Simulation summary

| Compound | Symmetry | Case | Theory | Remark | CBM depth below vacuum [eV] | lab value |
|---|---|---|---|---|---|---|
| CrOCl | - | Sn substituting for Cr in a sheet, 1 in 8 | PBEsol | doubtful | 5.0 | - |
| ZrO2 | P42/nmc | (1 0 0) face, film 7.2 angstroms in thickness | HSE06@PBE | - | 1.8 | ZrO2 (phase not stated): electron affinity 2.4 eV |